formula, system, functional, calculated energy gap [eV]
B19 TiPd, +3.38% [001]/[100] shear strain, PBEsol+DMFT, 0.0